formula; system; functional; remark; result
6-layer stack of H-MoTe2 in AbA BcB CaC AbA BcB CaC stacking; anion positions in capital letters, lowest atomic plane first; HSE06-D3(BJ) on r2SCAN+rVV10 geometries; not checked against measurements; "electrostatic potential step Δφ across the slab (vacuum above minus below) -264.6 mV; out-of-plane 2D polarisation (positive upwards) -2.343 pC/m"
WS₂ multilayer (N = 4) with the atomic-plane sequence AbA CaC AbA BcB; anion positions in capital letters, lowest atomic plane first; HSE06-D3(BJ) on r2SCAN+rVV10 geometries; not checked against measurements; "electrostatic potential step Δφ across the slab (vacuum above minus below) -49.3 mV; out-of-plane 2D polarisation (positive upwards) -0.437 pC/m"
4-layer MoS₂ slab in the AbA CaC AcA CaC stacking configuration; anion positions in capital letters, lowest atomic plane first; HSE06-D3(BJ) on r2SCAN+rVV10 geometries; not checked against measurements; "electrostatic potential step Δφ across the slab (vacuum above minus below) 51.0 mV; out-of-plane 2D polarisation (positive upwards) 0.452 pC/m"
a parallel bilayer of WS2 on MoS2 in AbA BcB stacking; sites lettered from the bottom, anions in capitals, strained to a common lattice; HSE06-D3(BJ) on r2SCAN+rVV10 geometries; not checked against measurements; electrostatic potential step Δφ across the slab (vacuum above minus below) -24.8 mV
bilayer of WSSe (S-W-Se from the bottom) on MoSSe (S-Mo-Se from the bottom) in AbA AcA stacking; site order bottom to top, uppercase = anion, coherently strained layers; rev-vdW-DF2; not checked against measurements; electrostatic potential step Δφ across the slab (vacuum above minus below) 1431.5 mV
AbC/AcB structure of antiparallel (AP) bilayer ZrSe₂; layers pressed together at 8 GPa, registry given from bottom to top, anions as capital letters; HSE06-D3(BJ) on r2SCAN+rVV10 geometries; not checked against measurements; electrostatic potential step Δφ across the slab (vacuum above minus below) 52.2 mV
AbA BcB-stacked Janus bilayer WSSe (Se-W-S/S-W-Se); anion positions in capital letters, lowest atomic plane first; optB86b-vdW; not checked against measurements; "electrostatic potential step Δφ across the slab (vacuum above minus below) -68.4 mV; wavenumber of the rigid-layer shear mode 16.2 1/cm; interlayer breathing mode frequency in the rigid-layer approximation 27.3 1/cm; energy separation of the two uppermost valence bands at the K point 73 meV; site-averaged interlayer electrostatic potential difference φ_upper − φ_lower -67.5 mV"
parallel bilayer of CdI2-type PbCl2 on InSe in AbbA AbC stacking; site order bottom to top, uppercase = anion, coherently strained layers; optB86b-vdW; not checked against measurements; electrostatic potential step Δφ across the slab (vacuum above minus below) 37.3 mV